First-principles data

Compound  Space group  System  Functional  Remark  Result  expt.
Ga3AlPAs3  P3m1, no. 156  Ge incorporated on the P sublattice (Ge_P), 1 out of 4  r2SCAN meta-GGA  -  a 3.965 Å; lattice parameter c 13.12 Å; ⟨d⟩ from the doped site to its 4 NNs 2.427 Å; lattice volume change on a per-atom basis 0.812 %  -
Ti4GaC2  Cmcm, no. 63  neutral Ga vacancy (V_Ga), calculated in a cell of 42 atoms  DFT (PBEsol)  -  DOS near E_F (about ±0.4 eV) 0.601 states/eV per atom  -
La2NSeF  C2/m, no. 12  -  PET-MAD-S 1.6 (machine-learned potential)  -  isotropic shear modulus μ (Hill approximation) 28.51 GPa; E_VRH 74.19 GPa; ν_VRH 0.301; longitudinal sound velocity v_l (polycrystalline) 4.143 km/s; shear sound speed (polycrystalline) 2.210 km/s; Debye characteristic temperature from elastic data 261.6 K  -
Pd6InSb  P-6m2  neutral Sb-on-Pd antisite (site 2 of 2), 24-atom cell  HSE06 hybrid DFT  -  DOS near E_F (about ±0.4 eV) 0.355 states/eV per atom  -
Mg2Pd4In3  P-3m1, no. 164  Au incorporated on the Pd sublattice (Au_Pd) (14-fold site), 1 out of 16  r2SCAN meta-GGA  -  substitution energy 0.4 eV  -
SnGeTe3  Ima2, no. 46  Bi incorporated on the Sn sublattice (Bi_Sn), 1 out of 6  DFT-LDA  -  DOS near E_F (about ±0.4 eV) 0.377 states/eV per atom  -
C40 vanadium disilicide  P6_222, no. 180  -  PET-MAD-S 1.6 (machine-learned potential)  -  ΔH_f -0.5 eV per atom  formation enthalpy = -30 kcal/mol (298 K)
Mg4ScZn5 (110)  P4/mmm, no. 123  film thickness 9.2 Å  MS-PBEl  doubtful: it includes the strain energy of another functional's geometry  γ_surf 0.9 J m⁻²  -